Computed values

DFT (r2SCAN) run on Cs₂Mg₃SnP₄(001) surface [Cm, No. 8] (remark: may be polar) finished: γ_surf = 0.41 J/m^2
DFT (r2SCAN) run on BiCd₄O(BO₃)₃ [Cm, No. 8] finished: mass per unit volume = 6.42 g/cc, formation energy ΔE_cp relative to the most competing phases = 3 meV per atom, cohesion energy = 4.84 eV atom⁻¹